Calculated properties

When lithium peroxide (Li2O2) (space group C2/m, monoclinic) (element: Li) is calculated with harmonic phonons in HSE06 (as a correction to r2SCAN's), the root-mean-square displacement of Li along one axis at 0 K by HSE06 is 0.0812 Å and the root-mean-square displacement of Li along one axis at 298 K by HSE06 is 0.110 Å.